DFT results

When Ag16HfO32Si7Zn8 (No. 1) is calculated with r2SCANh, the net magnetic moment is 0.00 μB per atom.
When Cu2Ga2S3Se (No. 5) is calculated with HSE06+D3, the net magnetic moment is 0.00 μB per atom.
We ran r2SCAN on AgHf (No. 63) (remark: the magnetic order is undecided) and found that its net magnetic moment is 0.00 μB per atom.
We ran r2SCAN on CdO8Zn7 (No. 156) and found that its net magnetic moment is 0.00 μB per atom.
When CrKS4Zr (No. 10) is calculated with r2SCAN+rVV10, the net magnetic moment is 0.00 μB per atom.
When In26P27Tl (No. 216) is calculated with r2SCAN+rVV10, the net magnetic moment is 0.00 μB per atom.
We ran r2SCAN+U on FeMnNb4O12 (No. 18) and found that its net magnetic moment is 0.00 μB per atom.
When O9Pb3Ti2Zr (No. 25) is calculated with r2SCAN, the net magnetic moment is 0.00 μB per atom.
When Sc5GaS4 (I4/m) is calculated with r2SCAN, the net magnetic moment is 0.00 μB per atom.
We ran r2SCAN on CuLuS2 (No. 62) and found that its net magnetic moment is 0.00 μB per atom.
We ran HSEsol on cadmium thiogermanate (Cd4GeS6) (No. 9) and found that its net magnetic moment is 0.00 μB per atom.
We ran r2SCAN+U on Ti3SnO8 (Immm) and found that its net magnetic moment is 0.00 μB per atom.